First-principles data

Task: estimate the PBEsol on HSE06 geometries result for N on Si's site in beta-Si3N4 (P63/m) (charge +2, spin 1/2, about Cs symmetry).
Answer: combined contribution of all nitrogen atoms to the net spin magnetisation 0.97 electrons and combined contribution of all silicon atoms to the net spin magnetisation 0.03 electrons